When the point defect Hf(Sc) in AgNi2Sc in P4/mmm (1-in-8 replacement) is calculated with r²SCAN, the lattice parameter a is 3.996 angstrom, the cell parameter along the c axis is 3.550 angstrom, the doped-site bond distance d_avg, averaged over the 12 nearest neighbours is 2.713 angstrom and the change in cell volume per atom is 0.460 %.

We ran PBEsol on zincblende cadmium(II) selenide and found that its lattice parameter a is 6.082 angstrom. Experiment gives it a = 6.052 Å (cubic).

We ran HSE06 on the point defect In(Si) (next to 4 Ir and 1 Si) in Ir3La2RhSi4 in C222 (1-in-12 replacement) and found that its energy of substitution is 2.03 eV.

We ran HSE06 on sodium acid fluoride (001) in Pnnm (8.6 Å thin film) and found that its theoretical band gap is 8.57 eV.